Calculated properties

Compound	Symmetry	Method	net magnetic moment μ [μB per atom]
Pb₂Y₄N₃ (lead yttrium nitride)	R3̄m	r2SCAN	0.00